First-principles data

pristine amorphous HfO₂, reaction Ru(PhEt)(Et-chd) → Ru(PhEt)* + Et-chd (Ru(PhEt)(Et-chd) = (1-ethyl-1,4-cyclohexadiene)(ethylbenzene)ruthenium), cell footprint 1.19 nm², gas pressure set to 10 Pa by transition-state theory on HSE06-D3(BJ)//r2SCAN+rVV10 (remark: not checked against measurements; one patch of a glass that a learned potential made) -> Arrhenius activation energy for desorption of the gaseous product at 250 °C 1.02 eV, log10 k in s⁻¹ for the product desorption step at 250 °C 7.0
O-WCl₄*-bearing amorphous SiO₂ surface with 4.1 OH per nm², made by O-H* + WCl₅ → O-WCl₄* + HCl, reaction WCl4* + H2 → WHCl3* + HCl, cell footprint 1.45 nm², gas pressure set to 10 Pa by transition-state theory on rev-vdW-DF2//r2SCAN+rVV10 (remark: not checked against measurements; one patch of a glass that a learned potential made; the precursor's own reaction is doubtful; the slab has a lower form) -> Arrhenius activation energy for desorption of the gaseous product at 250 °C 0.43 eV, log10 k in s⁻¹ for the product desorption step at 250 °C 11.2
amorphous Al₂O₃ with 7.2 OH/nm² after Ru(chd)(CO)₃ → Ru(chd)(CO)₂* + CO, reaction Ru(chd)(CO)2* + H2 → Ru(chd)(CO)2(H2) (which leaves the surface), cell footprint 1.11 nm², gas pressure set to 10 Pa by transition-state theory on optB88-vdW//r2SCAN+rVV10 (remark: not checked against measurements; one patch of a glass that a learned potential made; the slab has a lower form) -> Arrhenius activation energy for desorption of the gaseous product at 250 °C 0.84 eV, log10 k in s⁻¹ for the product desorption step at 250 °C 9.3
bare Cu(111), reaction C4H11O3Si* + H2 → Si(nBu)(OH)3 + H* at a full inhibitor layer of butyltrihydroxysilane (bound by Si(nBu)(OH)3 → SiC4H11O3* + ½ H2; 5.4 per nm²), 1.48 nm² cell, gas at 10 Pa by transition-state theory on r2SCAN+rVV10 (remark: this method missed its lab check on layers' densities and losses; may be too slow, as its settled product isn't used; other bonds change too; the reference surface relaxed to a lower form) -> Arrhenius activation energy for desorption of the gaseous product at 250 °C 1.46 eV, log10(ν_des / s⁻¹) of the gaseous product at 250 °C 22.1, log10 k in s⁻¹ for the product desorption step at 250 °C 8.0
bare TiN(100), reaction [CH3O]* + Mo(CO)6 → [CH3O]Mo(CO)5* + CO at a full inhibitor layer of trimethoxy(propyl)silane (bound by Si(nPr)(OMe)3 → SiC5H13O2* + CH3O*; 1.7 per nm²), less one molecule per cell,, 1.78 nm² cell, gas at 10 Pa by transition-state theory on r2SCAN+rVV10 (remark: not checked against measurements; an upper limit; other bonds change too; with estimated vibrations) -> Arrhenius activation energy for desorption of the gaseous product at 250 °C 1.32 eV, log10(ν_des / s⁻¹) of the gaseous product at 250 °C 17.4, log10 k in s⁻¹ for the product desorption step at 250 °C 4.6
a-Si₃N₄ slab terminated by NH₂ (4.3 nm⁻²) and NH (4.3 nm⁻²), reaction N-H* + Co(iPr-amd)2 → N-Co(iPr-amd)* + HiPr-amd (Co(iPr-amd)2 = bis(N,N'-diisopropylacetamidinato)cobalt), cell footprint 2.33 nm², gas pressure set to 10 Pa by transition-state theory on HSE06-D3(BJ)//r2SCAN+rVV10 (remark: not checked against measurements; its edge-sharing tetrahedra may be unusually reactive; one patch of a glass that a learned potential made; the slab has a lower form) -> Arrhenius activation energy for desorption of the gaseous product at 250 °C 0.89 eV, log10 k in s⁻¹ for the product desorption step at 250 °C 10.8
4H-SiC(0001), with one OH on each top Si atom, reaction O-H* + Hf(MeCp)2Me(OMe) → O-Hf(MeCp)2(OMe)* + CH4 (Hf(MeCp)2Me(OMe) = methoxo(methyl)bis(methylcyclopentadienyl)hafnium), 0.98 nm² cell, gas at 10 Pa by transition-state theory on r2SCAN+rVV10 (remark: not checked against measurements; on the hexagonally stacked one of this polytype's two terraces) -> Arrhenius activation energy for desorption of the gaseous product at 250 °C 0.07 eV, log10(ν_des / s⁻¹) of the gaseous product at 250 °C 13.4, log10 k in s⁻¹ for the product desorption step at 250 °C 12.7
native cobalt oxide, modelled as wurtzite CoO(0001) with 5.7 bridging OH/nm², reaction Ru(cymene)(chd) → C16H21Ru* + H* (by C-H scission, and then H2O leaves to the gas, taking the surface's OH with it; Ru(cymene)(chd) = (1,3-cyclohexadiene)(p-cymene)ruthenium), cell footprint 1.40 nm², gas pressure set to 10 Pa by transition-state theory on r2SCAN+rVV10 (remark: not checked against measurements; with estimated vibrations) -> Arrhenius activation energy for desorption of the gaseous product at 250 °C 1.07 eV, log10(ν_des / s⁻¹) of the gaseous product at 250 °C 17.6, log10 k in s⁻¹ for the product desorption step at 250 °C 7.3
amorphous MoO₃ with 4.1 OH/nm² (model of the native oxide on Mo), reaction [C2H5O]* + HfCl4 → Cl* + [C2H5O]HfCl3 at a full inhibitor layer of ethanol (bound by EtOH + OH* → C2H5O* + H2O; 3.4 per nm²), less one molecule per cell,, cell footprint 1.46 nm², gas pressure set to 10 Pa by transition-state theory on rev-vdW-DF2//r2SCAN+rVV10 (remark: not checked against measurements; in the adsorbed product the ligand only bridges to the surface; one patch of a glass that a learned potential made; other bonds change too; with estimated vibrations) -> Arrhenius activation energy for desorption of the gaseous product at 250 °C 1.41 eV, log10 k in s⁻¹ for the product desorption step at 250 °C 6.0
amorphous WO₃ with 4.1 OH/nm² (model of the native oxide on W), reaction O-H* + Mo(MeCp)(CO)2(NO) → O-Mo(CO)2(NO)* + MeCpH (Mo(MeCp)(CO)2(NO) = dicarbonyl(methylcyclopentadienyl)(nitrosyl)molybdenum), cell footprint 1.46 nm², gas pressure set to 10 Pa by transition-state theory on rev-vdW-DF2//r2SCAN+rVV10 (remark: not checked against measurements; one patch of a glass that a learned potential made) -> Arrhenius activation energy for desorption of the gaseous product at 250 °C 0.57 eV, log10 k in s⁻¹ for the product desorption step at 250 °C 12.5
bare Pt(111), reaction C4H10O3P* → C4H9O3P + H* at a full inhibitor layer of butylphosphonic acid (bound by BuPO3H2 → PC4H10O3* + ½ H2; 4.8 per nm²), 1.67 nm² cell by transition-state theory on r2SCAN+rVV10 (remark: this method missed its lab check on layers' densities and losses; other bonds change too; the reference surface relaxed to a lower form) -> Arrhenius activation energy for desorption of the gaseous product at 250 °C 2.60 eV, log10(ν_des / s⁻¹) of the gaseous product at 250 °C 21.3, log10 k in s⁻¹ for the product desorption step at 250 °C -3.7
Cu2O(100) with 5.6 bridging OH per nm² (a model of copper's native oxide), carrying the product of CoCp(CO)2 → C7H4CoO2* + H* (by C-H scission), reaction Co(CO)2(C5H4)* + H2 → Co(CO)(C5H4)(H2)* + CO (with the co-reactant's H-H bond parted), 1.43 nm² cell, gas at 10 Pa by transition-state theory on optB88-vdW//r2SCAN+rVV10 (remark: not checked against measurements; the precursor's own reaction is doubtful; with estimated vibrations) -> Arrhenius activation energy for desorption of the gaseous product at 250 °C 0.18 eV, log10 k in s⁻¹ for the product desorption step at 250 °C 12.4